First-principles data

a mean-field microkinetic model on r2SCAN+rVV10//rev-vdW-DF2 (worse than guessing on published processes) gives thermal ALD of Ru on Ru(0001) from Ru3(CO)12, then N2O (doses: 10 Pa for 2 s then 100 Pa for 10 s, with 5 s purges) (remark: this model missed its lab check; the model has no sink for the precursor's carbon, so any that stays limits growth; no sign that the precursor is stable) an upper bound of the ALD temperature window, 50–400 °C scan of 100 °C.

a mean-field microkinetic model on RPBE//rev-vdW-DF2 (worse than guessing on published processes) gives thermal ALD of Rh on Rh(111) using sequential pulses of Rh(Me-amd)(CO)2, NH3 and H2 (doses: 10 Pa for 2 s then 100 Pa for 10 s then 100 Pa for 10 s, with 5 s purges, Me-amd: N,N'-dimethylacetamidinate) (remark: this model missed its lab check; the model has no sink for the precursor's carbon, so any that stays limits growth; no sign that the precursor is stable; near this end, growth that counts as self-limited may still rise with the dose) an upper bound of the ALD temperature window, 50–400 °C scan of 300 °C.

a mean-field microkinetic model on r2SCAN+rVV10//rev-vdW-DF2 (worse than guessing on published processes) predicts that thermal ALD of Ir on Ir(111) from IrCl(CO)3, then NH3, then H2 (doses: 10 Pa for 2 s then 100 Pa for 10 s then 100 Pa for 10 s, with 5 s purges) (remark: this model missed its lab check; the model has no sink for the precursor's carbon, so any that stays limits growth; no sign that the precursor is stable) has an upper bound of the ALD temperature window, 50–400 °C scan of 300 °C.